Calculated properties

Ba$_{2}$Au$_{6}$ZnSn (C2/m) by r2SCAN => elastic shear modulus 15.6 GPa, elastic modulus 43.1 GPa, transverse contraction ratio 0.38, crystallographic density D$_{x}$ 10.5 g/cm^3, modulus of hydrostatic compression 57.8 GPa, universal elastic anisotropy (A$_{U}$) 5.2
Sr$_{2}$SnSeS$_{3}$ (Ama2) by r2SCAN+rVV10 => elastic shear modulus 16.0 GPa, elastic modulus 41.5 GPa, transverse contraction ratio 0.30, crystallographic density D$_{x}$ 4.02 g/cm^3, modulus of hydrostatic compression 33.0 GPa, universal elastic anisotropy (A$_{U}$) 0.62
Y5MgRh6 (Immm) by r2SCAN => elastic shear modulus 43.6 GPa, elastic modulus 116 GPa, transverse contraction ratio 0.33, crystallographic density D$_{x}$ 7.87 g/cm^3, modulus of hydrostatic compression 116 GPa, universal elastic anisotropy (A$_{U}$) 0.02
LaAuS$_{2}$ (P2$_{1}$/m) by r2SCAN+rVV10 => elastic shear modulus 15.5 GPa, elastic modulus 40.8 GPa, transverse contraction ratio 0.32, crystallographic density D$_{x}$ 6.01 g/cm^3, modulus of hydrostatic compression 30.2 GPa, universal elastic anisotropy (A$_{U}$) 3.1